Simulation summary

| Crystal | Space group | System | Functional | Remark | Result |
|---|---|---|---|---|---|
| gallium monophosphide | - | Ir atom occupying a Ga lattice site (Ir_Ga), spin state with total moment 1 μB for defect charge +1 and 0 μB for defect charge 0 | HSE | the spin is unsure | offset ΔQ of the potential energy curve minima for charge states +1 and 0 4.08 amu^½ Å; peak atomic displacement for the +1/0 charge-state pair 0.18 angstrom |
| bare Ir(111) | - | ordered monolayer of the thiol C6HF5S (R-SH → RS* + ½ H2, R = pentafluorophenyl) | BEEF-vdW on rev-vdW-DF2 geometries | not checked against measurements; a thicker slab probably binds a little more strongly; a small difference, which magnifies errors; at one density or more, a ring has leant over, and binds through its carbons | reaction energy ΔEr per molecule inserted into the monolayer (from 2.62 to 3.14 molecules/nm², negative if downhill) -2.0 eV; reaction energy ΔEr per molecule inserted into the monolayer (from 3.14 to 3.93 molecules/nm², negative if downhill) -1.6 eV |
| monoclinic HfO2(-111):S (6.9 S per nm² in place of O, initially bare) | - | recoil ejection of Hf from the surface, kick along the outward normal to the Hf atom, which has 5 Hf-S bonds to the surface and lies 1.21 Å below the highest atom, 1.31 nm² cell at 0 K, one trajectory after a recoil of 16.09 eV, the departing fragment being the kicked atoms with any ligands that hung on them, less any that have broken away | r2SCAN molecular dynamics | - | out-of-plane kinetic energy of the departing fragment at 13.99 fs 14.52 eV; out-of-plane kinetic energy of the departing fragment at 25.63 fs 12.89 eV; out-of-plane kinetic energy of the departing fragment at 40.42 fs 11.53 eV; out-of-plane kinetic energy of the departing fragment at 53.45 fs 10.24 eV; out-of-plane kinetic energy of the departing fragment at 70.38 fs 8.20 eV; out-of-plane kinetic energy of the departing fragment at 88.38 fs 6.09 eV |
| germanium | Fd-3m | W on Ge's site at the 30° Shockley partial, Burgers vector 1/6⟨112⟩, line along ⟨110⟩, glide plane (111), core structure: glide set, with its core atoms paired along the line, one defect per 16.1 Å of line | r²SCAN | this method missed its lab check in Si | defect–dislocation binding energy at EF = EV + 0.09 eV, positive for attraction 0.26 eV; defect–dislocation binding energy at EF = EV + 0.23 eV, positive for attraction 0.26 eV |
| aqueous Si–Si hydrolysis of the silicon model cluster SiH(SiH3)2–SiH3 | - | pure water, 4 explicit water molecules added, direct reaction, no adduct formed | r2SCAN-D4/SMD//B3LYP-D4 | this method missed its lab check | overall free-energy barrier ΔG‡ (25 °C, largest climb from the reactants or any earlier minimum) 140.7 kJ/mol; log₁₀(k_TST/s⁻¹) per bond (pure H₂O, 25 °C) -11.9 |
| AlN(0001), with three F for every four top Al atoms | - | recoil ejection of AlF from the surface, kick along the outward normal to the group AlF as a whole, which has 3 Al-N bonds to the surface and whose Al lies 1.67 Å below the highest atom, 1.00 nm² cell at 0 K, one trajectory after a recoil of 13.59 eV | r2SCAN molecular dynamics | - | mag. moment on the AlF (atomic spheres, 7.2 fs) 0.00 μ_B; mag. moment on the AlF (atomic spheres, 14.85 fs) 0.00 μ_B; mag. moment on the AlF (atomic spheres, 23.82 fs) 0.00 μ_B; mag. moment on the AlF (atomic spheres, 36.22 fs) 0.00 μ_B; mag. moment on the AlF (atomic spheres, 55.01 fs) 0.23 μ_B; mag. moment on the AlF (atomic spheres, 77.46 fs) 0.01 μ_B |
| antiparallel bilayer of H-WTe2 on GaS in AbbA CbC stacking | - | stacking sequence read from the bottom up, capital letters denote anions, lattice-matched by strain | r2SCAN+rVV10 | not checked against measurements | valence-band maximum (VBM) at K vs. vacuum above the slab -4.901 eV; fraction of the VBM state localized on layer 1 from the bottom 0.00 %; fraction of the VBM state localized on layer 2 from the bottom 100 %; conduction band minimum at K relative to the top vacuum level -3.791 eV; contribution of layer 1 from the bottom to the conduction band minimum 0.00 %; contribution of layer 2 from the bottom to the conduction band minimum 100 % |
| CH3CC adsorbed on Co/Si-terminated CoSi2(110) | - | - | rev-vdW-DF2 | - | smallest bond length between C of the adsorbate and Si of the surface 1.81 angstrom; smallest bond length between C of the adsorbate and Co of the surface 1.91 angstrom; length of the longest C-C bond within the adsorbed species 1.51 angstrom; d_C–H of the adsorbed species 1.10 angstrom |
| bare α-Al2O3(1-102) slab | - | etch step *OH + *OH → *O + H2O(g) (H2O forming from OH and a neighbouring OH; once the site has reacted with 2 HF), 1.22 nm² supercell | RPBE//r2SCAN+rVV10 | not checked against measurements; the initial surface may have a lower form; the product is barely a minimum | reverse barrier from the adsorbed products 0.02 eV |
| amorphous phase of InGaZnO4 | - | one N2 molecule, at one cell's bottleneck, in a ring of 4 Ga, 1 In, 1 Zn and 6 O atoms, centred 1.24 Å from the nearest atom of the undisturbed glass, closest contact N to O 2.04 Å | r2SCAN on r2SCAN+rVV10 geometries | not checked against measurements; a learned potential made the glass; bonds of the glass change; a lower path may be missing | permeation activation energy EP (maximum along the most favorable pathway through the glass, measured from the free gas) 4.65 eV; diffusion energy barrier ΔE_diff (top of the easiest pathway through the glass, with the lowest-energy site as zero) 2.77 eV |
| amorphous Al2O3 on amorphous In3GaZn2O8 | - | In atom (bonded to 5 O at 2.06 to 2.31 Å and 1 F at 2.27 Å; bonded to the added F; 6.6 Å into the amorphous In3GaZn2O8 from the other interface) at an O vacancy with added 2 F (charge 0; 6.6 Å into the amorphous In3GaZn2O8 from the interface) in a stack | PBEsol ΔSCF on HSE06 geometries | atoms' shifts narrowly missed their lab check; one small model of the interface; includes a wider rearrangement of the stack | ΔEB(In 3d) relative to the same atom in the defect-free system 0.37 eV; initial-state contribution to the In 3d core-level shift relative to the same atom without the defect 0.31 eV; In 3d ΔBE, final-state part (with defect minus without, same atom) 0.06 eV |
| CuInP2S6-type monolayer of AgBiP2Se6 at the transition state of uniform reversal with its dipole like the polar form's | - | polarization up, applied field D/ε0 normal to the layer, positive upward, frozen atoms | GGA-PBEsol | not checked against measurements | energy relative to its polar form at 2 V/nm 50.05 meV per 10-atom cell |
| InSb (F-43m) at a substitutional Be doping level of 9.0×10²⁰ cm⁻³ (In-site dopant fraction x = 6.25%) | - | without spin-orbit coupling, r2SCAN+rVV10 cell size and shape kept as before doping, periodically spaced neutral dopants | LAK on r2SCAN geometries | not checked against measurements | M_rms·V_cell for dopant scattering of holes (q = 0.68 Å⁻¹, states 0.27 eV from Ev) 9 eV Å³ |
| amorphous GaZnO_x (Ga/Zn = 5/1) | - | O atom (bonded to 2 Ga and 2 Zn; to 3 Ga without the defect; 2.52 Å from the defect) at an O vacancy (charge +2; the missing O was bonded to 2 Ga and 1 Zn; nearest metals Zn at 2.2 Å, Ga at 2.4 Å, Ga at 2.9 Å, Zn at 3.3 Å and Ga at 3.3 Å) | LAK on r2SCAN geometries | such values missed their lab check; a learned potential made the glass; includes a lasting rearrangement of the glass | oxygen-17 quadrupolar coupling C_Q 4.25 MHz |
| pristine monoclinic ZrO2(-111) | - | surface O atom (bonded to 3 Zr, and to Al of the adsorbate; 0.5 Å below the adsorbate-free surface's top heavy atom) beside intact adsorbed AlMe2(OiPr), coverage 0.75 × 10¹⁴ cm⁻² | PBEsol ΔSCF on r2SCAN+rVV10 geometries | its lab check passed, but had no case like this | BE(O 1s) relative to E_vac of the surface prior to adsorption (single-line experimental calibration) 535.72 eV; XPS chemical shift of O 1s from the substrate component 0.38 eV |
| gaseous Mo(CH3CH(CH3)O)Br3 | - | - | ωB97M-V//ωB97X-D3(BJ) | - | spin multiplicity of the ground state 3 |
| H-transfer step from adsorbed CH2NH2 to the Pt(111) surface, CH2NH2* → CHNH2* + H* | - | - | optB88-vdW//rev-vdW-DF2 | the same calculation in rev-vdW-DF2 missed its lab check | activation barrier relative to the adsorbed reactant 0.95 eV |
| additional O atom in a-W4N | - | single supercell, highest TS on the easiest percolation path, d(W) = 1.91, 1.99, 2.04 Å, w/o ZPE | RPBE on rescaled r2SCAN geometries | not checked against measurements; a most stable site has a host atom moved to another place, and a lower one may have been missed; for H in metallic glasses such barriers are mostly above the measured ones; a learned potential made the glass | Ea for diffusion 2.29 eV |
| hafnium zirconate | Pc | La–C defect pair (La_Zr–C_O), polar orthorhombic phase, Hf and Zr in alternate (001) planes, charge 0, spin 1/2, on the O site with 1 Hf and 2 Zr at a mean 2.11 Å, about C1 symmetry, nucleus: O with 1 C at 1.44 Å, 2 Hf at 2.28 to 2.37 Å and 2 Zr at 2.37 to 2.38 Å, 1.44 Å from the atom with the most spin | HSE | - | ¹⁷O principal hyperfine coupling constant (smallest in magnitude) 4.03 MHz; principal component of A(¹⁷O) with the second-largest magnitude 5.90 MHz; largest-magnitude principal value of the ¹⁷O hyperfine tensor -41.0 MHz; core correction A1c to the ¹⁷O Fermi-contact hyperfine coupling 11.8 MHz |
| wet-etch step in which HF and H3O⁺ cleave the Si-O bond of Si(CH2OH)(OH)2-OSiH3, a cluster representing a low-κ film or a silane monolayer, in aqueous solution | - | 3 additional explicit water molecules, 1 M preassociated etchant, associative pathway | LC-ωPBE-D3(BJ)/SMD//B3LYP-D4 | this method missed its lab check | overall free-energy barrier ΔG‡ (25 °C, largest climb from the reactants or any earlier minimum) 49.7 kJ/mol; lg(k/s⁻¹) per bond from Eyring theory at 25 °C and c(preassociated etchant) = 1 mol/L 4.1 |
| reactant adduct in the vapor-phase protolysis step W(OH)3Cl2 + H2O → W(OH)4Cl + HCl | - | 2S+1 = 2 | PW6B95-D3(BJ)//ωB97X-D3(BJ) | not checked against measurements; strong spin-orbit coupling is left out | 298 K enthalpy referenced to the isolated reactants -57.0 kJ/mol |
| clean (001)-oriented C54 TiSi2 surface | - | surface Ti atom (bonded to 7 Si, and to F and C of the adsorbate; level with the adsorbate-free surface's top heavy atom; one of 2 alike) beside intact adsorbed CF2, coverage 0.64 × 10¹⁴ cm⁻² | RPBE ΔSCF on r2SCAN+rVV10 geometries | its lab check passed, but had no case like this; the thin slab distorts; the surface is metastable, as it has a lower form; at best metastable, as a reacted form is lower | XPS chemical shift of Ti 2p3/2 from the substrate component 0.48 eV |
| vapor-phase conversion of IrCl3 and SiH(CH3)3 into IrHCl2 and SiCl(CH3)3 by exchange of ligands | - | - | r2SCAN-D4//ωB97X-D3(BJ) | not checked against measurements; strong spin-orbit coupling is left out | ΔHTS (T = 298 K, triplet, step 2/2, rel. to separated reactants) -97.4 kJ/mol |
| dissociation of Al(C2H5)3* into Al(C2H5)2* and C2H5* on the Al-terminated RuAl(100) slab precovered by PF3 at 1.9 per nm² | - | 1.07 nm² surface supercell | harmonic transition-state theory on optB88-vdW//rev-vdW-DF2 | the same calculation in rev-vdW-DF2 missed its lab check on clean surfaces' barriers; an adsorbed state may be short-lived; no saddle, and the path may rise further; may be too fast, as any rise to the separated fragments isn't counted | 200 °C forward rate constant, log10(k/s⁻¹) 7.1; 300 °C forward rate constant, log10(k/s⁻¹) 8.0; 400 °C forward rate constant, log10(k/s⁻¹) 8.6 |
| reaction Ni(PF3)4* → Ni(PF3)3* + PF3* on Ni/Si-terminated NiSi(111) precovered with 2.6 H per nm² | - | 1.54 nm² surface supercell | rev-vdW-DF2 | this method missed its lab check on clean surfaces' barriers | activation barrier relative to the adsorbed reactant 1.22 eV; energy of the activated complex relative to the reactant in the gas phase 0.70 eV |
| gaseous Ti(tBu)Cl3 | - | name: (tert-butyl)trichlorotitanium | binary-encounter-Bethe (BEB) theory on G0W0 levels//ωB97X-D3(BJ) | not checked against measurements | maximum total electron-impact ionization cross section 25.3 Å²; peak position of the electron-impact ionization cross section 72 eV |
| Cu diffusion along the Σ7 (0001) twist grain boundary in hcp Ru | - | - | RPBE | the same calculation in r2SCAN missed its lab check | segregation energy relative to the most stable site in bulk Ru (negative = favourable) -0.55 eV |
| AlEt3 adsorbed on hydroxylated wurtzite ZnO(0001), with 5.6 bridging OH per nm² | - | coverage 0.92 per nm², reacted: split into AlC4H10 (on O) and C2H5 (on Zn), 1 Al-C bond opened | r2SCAN+rVV10 | not checked against measurements; the slab has an unscreened polarization field; counts from the monomer, though the vapour can be largely dimers; other products may be lower | energy change on reactive adsorption of the gas-phase molecule (negative if exothermic) -3.62 eV |
| 4H-carborundum | - | complex formed by a vanadium atom occupying a Si lattice site and a B atom occupying a C lattice site, 4H polytype, charge -1, spin 1/2, on the quasi-cubic site of C and the quasi-cubic site of Si, about Cs symmetry, nucleus: B with 3 Si at 1.92 to 1.93 Å and 1 V at 2.00 Å, part of the defect, 2.0 Å from the atom with the most spin | DD-PBE0 on HSE06 geometries | a mean over unlike nuclei or directions; sensitive to the k-mesh | ¹¹B isotropic HFCC -20.2 MHz; ¹¹B anisotropic hyperfine constant b (A∥ = a + 2b) 1.57 MHz; boron-11 quadrupole coupling constant (QCC) 0.16 MHz; ∫(ρ↑ − ρ↓) dV over the atom's Voronoi cell -0.028 electrons |
| O vacancy with added S near the amorphous HfO2/amorphous SiO2 interface | - | 0.3 Å deep in a-HfO2, measured from interface 1 | HSE | one site in one model; not checked against measurements | binding energy Eb referenced to an isolated S atom, positive for a bound state, with the defect charge unchanged at +1 3.26 eV; binding energy Eb referenced to an isolated S atom, positive for a bound state, with the defect charge unchanged at 0 4.72 eV; energy required to remove the S atom to a free atom, with the Fermi level at the CBM of amorphous HfO2 5.26 eV |
| a-Al2O3-coated a-InGaZnO4 | - | O vacancy with added N (charge +4; spin moment 1 μB; 3.4 Å into the amorphous InGaZnO4 from the interface; nearest its centre are N at 0.0 Å, O at 1.3 Å and O at 1.3 Å) in a stack | PBEsol on HSE06 geometries | atoms' shifts narrowly missed their lab check; one small model of the interface; includes a wider rearrangement of the stack; an unsure alignment; atoms move off their sites; the defect has rebonded away from its first site | initial-state ΔBE(O 1s) due to the defect (single atom, lower ΔBE of 2 site types 1.3 Å from defect center) 2.59 eV; defect-induced ΔEB(O 1s) (initial state, one atom 1.3 Å from the defect center, higher of 2 distinct values there) 3.08 eV; change in initial-state Ga 2p binding energy caused by the defect at one atom 2.0 Å from its centre 0.69 eV; change in initial-state O 1s binding energy caused by the defect at one atom 2.9 Å from its centre 0.48 eV; change in initial-state O 1s binding energy caused by the defect at one atom 3.0 Å from its centre 0.58 eV; change in initial-state O 1s binding energy caused by the defect at one atom 3.1 Å from its centre 0.63 eV |
| molybdenum monophosphide | P-6m2 | Cr atom occupying a Mo lattice site (Cr_Mo) | RPBE on r2SCAN geometries | not checked against measurements | defect formation energy of dissolved Cr, chemical potentials fixed by bulk Cr and bulk Mo 0.56 eV |